Calculations on ordered Cd0.5Zn0.5S (P-4m2, No. 115) (under an applied pressure of 4.5 GPa) with PBEsol yield a mean electron mass of 0.15 m_e.
Calculations on ordered Mg0.75Zn0.25O (Imm2, No. 44) with RPBE yield a mean electron mass of 0.32 m_e.